Simulation summary

At the r²SCAN level, Al0.57B0.29Si0.14O0.852N0.479 glass (remark: a learned potential made the glass) shows a static k value of 7.400.
According to r²SCAN, 70.6SiO2-10.6La2O3-7.1Al2O3-11.8TiO2 glass (mol%) (remark: a learned potential made the glass) has a static k value of 8.393.
At the r²SCAN level, amorphous Si79Li21 oxide (remark: a learned potential made the glass) shows a static k value of 4.795.
At the r²SCAN level, amorphous In69Zn31 oxide (remark: a learned potential made the glass) shows a static k value of 15.511.
At the r²SCAN level, Ge28Se38S34 glass (remark: a learned potential made the glass) shows a static k value of 6.666.
At the r²SCAN level, amorphous Hf62La38 oxide (remark: a learned potential made the glass) shows a static k value of 22.079.
At the r²SCAN level, Si0.54Ba0.23Zr0.23O0.885N0.59 glass (remark: a learned potential made the glass) shows a static k value of 12.762.
At the r²SCAN level, amorphous Si50Se50 (remark: a learned potential made the glass) shows a static k value of 8.252.
According to r²SCAN, 60.2SiO2-26.1MgO-10.8Y2O3-2.8B2O3 glass (mol%) (remark: a learned potential made the glass) has a static k value of 8.087.
According to r²SCAN, amorphous Ti48La35Nb17 oxide (remark: a learned potential made the glass) has a static k value of 25.750.
According to r²SCAN, amorphous In78Ga13Hf9 oxide (remark: a learned potential made the glass) has a static k value of 15.045.
At the r²SCAN level, Si0.73Ca0.15Al0.12O0.413N0.918 glass (remark: a learned potential made the glass) shows a static k value of 8.833.
At the r²SCAN level, amorphous In62Mg16Zn14Sn8 oxide (remark: a learned potential made the glass) shows a static k value of 14.711.
At the r²SCAN level, 50.4Nb2O5-20.5Ta2O5-29.1GeO2 glass (mol%) (remark: a learned potential made the glass) shows a static k value of 20.913.
According to r²SCAN, Si65N25H10 glass (ρ = 2.243 g/cm³) (remark: a learned potential made the glass) has a static k value of 12.174.
At the r²SCAN level, Si0.79Zr0.16Al0.05O0.867N0.739 glass (remark: a learned potential made the glass) shows a static k value of 8.114.